Task: estimate the PET-OMat-S (machine-learned potential) result for the point defect V_C^{×} in NiCa2C2 in P-3m1 (relative to the pure elements, supercell of 30 atoms).
Answer: formation enthalpy 2.09 eV